With hybrid DFT (HSE06), we obtain for a Ni interstitial defect in α-gallium nitride (charge +1, spin 1/2, about Cs symmetry, nucleus: Ga with 4 N at 1.89 to 2.05 Å and 1 Ni at 2.42 Å, 2.42 Å from the atom with the most spin) a nuclear quadrupole coupling constant (NQCC) of gallium-69 of -26.4 MHz, an asymmetry parameter η of 0.80, a local spin population from Voronoi analysis of -0.003 electrons, a s contribution to the site's PAW-sphere spin magnetisation of -0.001 electrons, an atomic p spin population ρp (PAW sphere) of -0.002 electrons and an atomic d spin population ρd (PAW sphere) of -0.001 electrons.

Calculations on a defect pair of an Al dopant on a Ga site and interstitial O in IGZO (space group P2/m) (Ga and Zn ordered in rows, charge +1, spin 1/2, about Cs symmetry, nucleus: Ga with 5 O at 1.89 to 2.06 Å, 4.28 Å from the atom with the most spin) with PBEsol on HSE06 geometries yield a nuclear quadrupole coupling constant (NQCC) of gallium-69 of 14.4 MHz and a local spin population from Voronoi analysis of 0.000 electrons.

With hybrid DFT (HSE06), we obtain for Cr on Ga's site in β-Ga2O3 (space group C2/m) (charge 0, spin 3/2, on the Ga site with 6 O at a mean 2.00 Å, about Cs symmetry, nucleus: Ga with 4 O at 1.83 to 1.87 Å, 3.35 Å from the atom with the most spin, mean of 2 alike) a nuclear quadrupole coupling constant (NQCC) of gallium-69 of 15.2 MHz, an asymmetry parameter η of 0.77, a local spin population from Voronoi analysis of 0.003 electrons, a s contribution to the site's PAW-sphere spin magnetisation of 0.002 electrons and an atomic p spin population ρp (PAW sphere) of 0.002 electrons.